Simulation summary

TiNbSi4 (F222), neutral Si-on-Nb antisite, 36-atom cell, from the pure elements by MACE-MPA-0 (machine-learned potential) => E_f 3.8 eV
tetragonal NiLaSi (I41md), Vac_Ni^×, pure-element reservoirs, 30-atom supercell by DFT (PBE) => E_f 1.4 eV
monoclinic Al6NbTa (C2/m), Nb_Al^× (next to 8 Al, 3 Nb and 1 Ta), pure-element reservoirs, 24-atom supercell by PET-OMAD-S (machine-learned potential) => E_f 1.3 eV
tetragonal ZnBaAsF (P4/nmm), Vac_Zn^×, pure-element reservoirs, 32-atom supercell by DFT (r2SCAN) => E_f 1.9 eV
InSb-I, H_i^×, 32-atom supercell, Sb-rich conditions by DFT (PBE) (remark: doubtful) => E_f 1.0 eV
TiTaSi4 (Amm2), neutral Si vacancy (site 4 of 4), 30-atom cell, from the pure elements by DFT (PBEsol) => E_f 0.4 eV
rhombohedral Mo3WZrHf (R3m), Mo_Hf^×, pure-element reservoirs, 24-atom supercell by DFT (r2SCAN) (remark: doubtful: it includes the strain energy of another functional's geometry) => E_f 1.6 eV
cubic In4Sb3As (P-43m), Vac_As^×, pure-element reservoirs, 32-atom supercell by DFT-LDA (remark: doubtful: it includes the strain energy of another functional's geometry) => E_f 2.8 eV
orthorhombic SnTiZr2N4Cl4 (Fmm2), Zr_i^×, pure-element reservoirs, 36-atom supercell by PBE+D3(BJ) => E_f -1.5 eV
NiS (P42/mmc), neutral S vacancy, 32-atom cell, S-rich by LAK (remark: doubtful: it includes the strain energy of another functional's geometry) => E_f 2.5 eV
orthorhombic BiMg2Sb3O12 (Cmm2), Vac_Mg^× (site 1 of 2), pure-element reservoirs, 36-atom supercell by MACE-MPA-0 (machine-learned potential) => E_f 9.2 eV
hexagonal CrMoC2 (P63/mmc), Vac_Cr^×, pure-element reservoirs, 32-atom supercell by r2SCAN+rVV10 (remark: doubtful: it includes the strain energy of another functional's geometry) => E_f 5.5 eV
cubic CdMg3O4 (Pm-3m), Vac_Mg^×, pure-element reservoirs, 32-atom supercell by PET-OMat-S (machine-learned potential) => E_f 5.6 eV
hexagonal W2CSi (P63/mmc), C_i^×, pure-element reservoirs, 32-atom supercell by DFT (PBEsol) (remark: doubtful: it includes the strain energy of another functional's geometry) => E_f 0.6 eV
Ga8Se5S3, Vac_S^× (site 1 of 3) in a sheet, pure-element reservoirs, 32-atom supercell by r2SCAN+D3(BJ) (remark: doubtful: it includes the strain energy of another functional's geometry) => E_f 3.4 eV
monoclinic Si7C (C2/m), Vac_Si^× (site 5 of 7), 32-atom supercell, Si-rich conditions by DFT (PBE) (remark: doubtful: it includes the strain energy of another functional's geometry) => E_f 2.0 eV
willemite-II Si3N4, N_i^×, 56-atom supercell, N-rich conditions by SevenNet-l3i5 (machine-learned potential) => E_f 4.5 eV
LTO CuLa2O4, Vac_Cu^×, pure-element reservoirs, 28-atom supercell by DFT (PBE) => E_f 0.7 eV
cubic Na3SbO3 (I-43m), Vac_Sb^×, pure-element reservoirs, 28-atom supercell by MACE-MPA-0 (machine-learned potential) => E_f 7.1 eV
rhombohedral Al2YLaO6 (R32), Vac_Y^×, pure-element reservoirs, 40-atom supercell by DFT (PBEsol) (remark: doubtful: it includes the strain energy of another functional's geometry) => E_f 12.2 eV
monoclinic AlGa3O6 (Cm), Al_Ga^× (site 1 of 3), pure-element reservoirs, 30-atom supercell by MACE-MPA-0 (machine-learned potential) => E_f -2.8 eV
orthorhombic MoP (Amm2), Mo_i^×, (10-10) biaxial strain ε = +2%, 32-atom cell, P-rich limit by DFT-LDA (remark: doubtful: it includes the strain energy of another functional's geometry) => E_f 7.0 eV
trigonal GaIn2Sb3 (P3m1), Vac_In^× (site 1 of 2), pure-element reservoirs, 24-atom supercell by DFT (PBEsol) => E_f 2.1 eV
SrHBr (P4/nmm), neutral Br interstitial, 24-atom cell, from the pure elements by DFT (PBE) (remark: doubtful: it includes the strain energy of another functional's geometry) => E_f 1.0 eV
In (R-3m), neutral In vacancy, 27-atom cell, from the pure elements by PET-OMat-S (machine-learned potential) (remark: doubtful) => E_f 0.3 eV [observed: In (I4/mmm): vacancy formation energy = 0.46 eV (positron lifetime)]
rhombohedral ZnK4P2 (R-3m), Vac_K^× (10-fold site), pure-element reservoirs, 28-atom supercell by DFT (PBE) => E_f 1.6 eV
trigonal TiHfS2Se2 (P-3m1), Se_S^×, pure-element reservoirs, 24-atom supercell by PBE+D3(BJ) => E_f 0.4 eV
monoclinic PbGe3Te4 (Cm), Pb_Te^× (site 2 of 3), pure-element reservoirs, 24-atom supercell by DFT (PBEsol) => E_f 1.6 eV
rhombohedral W2Zr2C3 (R3m), Vac_W^× (site 1 of 2), pure-element reservoirs, 28-atom supercell by SevenNet-l3i5 (machine-learned potential) => E_f 3.8 eV
tetragonal Al8NiCuMo2 (P4/mmm), Vac_Mo^× (next to 8 Al and 2 Ni), pure-element reservoirs, 24-atom supercell by DFT-LDA (remark: doubtful: it includes the strain energy of another functional's geometry) => E_f 3.5 eV
trigonal SnSi3 (P-3m1), Vac_Sn^×, 32-atom supercell, Sn-rich conditions by DFT (PBEsol) => E_f 1.5 eV
orthorhombic CoFeB (Ima2), Co_Fe^×, 24-atom supercell at +1.5% (001) epitaxial strain ({100} in tetragonal indexing), pure-element chemical potentials by MACE-MPA-0 (machine-learned potential) => E_f 0.1 eV